{"compound": "La₃Pd₂Au₃", "space_group": "Cmcm", "method": "r2SCAN+SOC", "remark": "doubtful: it includes the strain energy of another functional's geometry", "heat of formation [eV/atom]": -0.91}
{"compound": "CaLaPd₄Ge₂", "space_group": "P6̄m2", "method": "HSE06", "remark": "doubtful: it includes the strain energy of another functional's geometry", "heat of formation [eV/atom]": -0.88}